Calculated properties

When tetragonal PtInSi in P4/nmm (+0.75% uniaxial strain along [110]) is calculated with MACE-MPA-0 (machine-learned potential), the strain energy per atom is 0.224 meV per atom and the axial stress under uniaxial loading (tensile positive) is 0.503 GPa.